{"formula": "rhombohedral WNbCSi", "sg": "No. 160", "case": "+3.6% (0001) biaxial strain, out-of-plane dimension fixed", "xc": "PBEsol", "density of states within about 0.2 eV of the Fermi level [states/eV per atom]": 0.784, "mean Fermi velocity [10⁵ m/s]": 3.786, "energy relative to the unstrained cell [meV/atom]": 44.58, "mean in-plane stress, positive in tension [GPa]": 13.88}
{"formula": "L12 AuAg3", "sg": "Pm-3m", "xc": "PBEsol", "remark": "doubtful", "density of states within about 0.2 eV of the Fermi level [states/eV per atom]": 0.256}